DFT results

compound, case, functional, remark, quadrupole coupling C_Q of ⁷¹Ga [MHz]
amorphous InGaZnO4 of low density (4.75 g/cm³), "Ga atom (bonded to 4 O at 1.83 to 1.90 Å) (the lower in coupling of 2 such), defect-free, quenched sample 3", LAK on r2SCAN geometries, such values missed their lab check; a learned potential made the glass, -17.8